Q: What does PET-MAD-S 1.6 (machine-learned potential) give for SnGeSi4 (Imm2) (+1.5% (001) biaxial strain)?
A: The strain energy per atom is 3.808 meV per atom and the average in-plane normal stress (+ tensile, − compressive) is 1.754 GPa.

Task: estimate the PBE+D3 result for BaGaGeH (P3m1) (+4.5% biaxial strain in the (11-20) plane).
Answer: strain energy per atom 23.05 meV per atom and average in-plane normal stress (+ tensile, − compressive) 3.339 GPa

Q: What does PBE give for Si2CGe (P3m1) (+2% (10-10) biaxial strain) (remark: doubtful)?
A: The strain energy per atom is 7.291 meV per atom.

Task: estimate the PBE result for BiScO3 (R3c) (-1.5% (0001) biaxial strain).
Answer: strain energy per atom 5.589 meV per atom and average in-plane normal stress (+ tensile, − compressive) -4.313 GPa

Task: estimate the PET-OMat-S+D3(BJ) (machine-learned potential) result for BaAg2GeS4 (I-42m) (+3% (001) biaxial strain).
Answer: strain energy per atom 12.19 meV per atom and average in-plane normal stress (+ tensile, − compressive) 2.834 GPa

Task: estimate the PBEsol result for Mg2Zn3O5 (R3m) (-2% (10-10) biaxial strain).
Answer: strain energy per atom 5.850 meV per atom and average in-plane normal stress (+ tensile, − compressive) -3.759 GPa

Task: estimate the Tersoff (force field) result for wurtzite ZnO (uniaxial strain ∥ [11-20]: -1%).
Answer: strain energy per atom 0.606 meV per atom and σ (uniaxial, tension positive) -1.720 GPa

Q: What does PET-OMat-S+D3(BJ) (machine-learned potential) give for HfZr2TiO8 (Cm) (-0.75% biaxial strain in the (010) plane)?
A: The strain energy per atom is 1.623 meV per atom and the average in-plane normal stress (+ tensile, − compressive) is -2.579 GPa.

Task: estimate the MACE-MPA-0 (machine-learned potential) result for LaCrGe2 (Cmcm) (+3.38% shear, axes [100] and [001]).
Answer: strain energy per atom 0.360 meV per atom and shearing stress (τ) 0.163 GPa

Task: estimate the PBEsol result for cubic LaAlO3 (under uniaxial strain of -4.5% in the [111] direction, other dimensions fixed).
Answer: strain energy per atom 32.03 meV per atom and σ (uniaxial, tension positive) -21.80 GPa

Q: What does PET-OMat-S (machine-learned potential) give for Ba2SnTiO6 (P4/mmm) (+4.5% shear, axes [100] and [001])?
A: The strain energy per atom is 8.932 meV per atom and the shearing stress (τ) is 4.591 GPa.

Task: estimate the PET-MAD-S 1.6+D3(BJ) (machine-learned potential) result for SnSiO4 (P2) (-1% (001) biaxial strain).
Answer: strain energy per atom 0.428 meV per atom and average in-plane normal stress (+ tensile, − compressive) -0.486 GPa

Task: estimate the non-SCC DFTB (tight binding) result for γ-Si3N4 (+1.5% (001) biaxial strain).
Answer: strain energy per atom -27.48 meV per atom and average in-plane normal stress (+ tensile, − compressive) -10.46 GPa

Q: What does PET-OMat-S (machine-learned potential) give for FeB-type TiSi (Pnma) (-2.25% biaxial strain in the (001) plane)?
A: The strain energy per atom is 15.28 meV per atom and the average in-plane normal stress (+ tensile, − compressive) is -7.505 GPa.

Task: estimate the EAM (force field) result for dhcp Au (uniaxial strain ∥ [0001]: +1.5%).
Answer: strain energy per atom 1.308 meV per atom and σ (uniaxial, tension positive) 1.637 GPa

Task: estimate the PBEsol result for Ni5Al3 (Cmmm) (-1% biaxial strain in the (001) plane).
Answer: strain energy per atom 2.281 meV per atom and average in-plane normal stress (+ tensile, − compressive) -3.030 GPa